Computed values

Task: estimate the LDA result for CsCd2GaSe4 (I-42m, #121) (remark: doubtful: it includes the strain energy of another functional's geometry).
Answer: formation energy -0.62 eV per atom

Task: estimate the PET-MAD-S 1.6 (machine-learned potential) result for TlIn4Cl2Br3 (C2/m, #12).
Answer: formation energy -0.90 eV per atom

Task: estimate the r²SCAN result for MgZn3S2Se2 (R3m, #160).
Answer: formation energy -1.04 eV per atom

Q: What does AM05 give for LuInSi2O7 (C2, #5) (remark: doubtful: it includes the strain energy of another functional's geometry)?
A: The formation energy is -2.82 eV per atom.

Q: What does PBEsol give for V4InC2As (P-6m2)?
A: The formation energy is -0.54 eV per atom.

Q: What does PET-OMAD-S (machine-learned potential) give for In2Ga5Sb7 (I-4m2)?
A: The formation energy is -0.10 eV per atom.

Q: What does r2SCAN+D4 give for Cu3SbTe2S2 (Cmm2)?
A: The formation energy is -0.17 eV per atom.

Q: What does r2SCAN+D3(BJ)-ATM give for CdZn4Se4Te (Cm, #8) (remark: doubtful: it includes the strain energy of another functional's geometry)?
A: The formation energy is -0.74 eV per atom.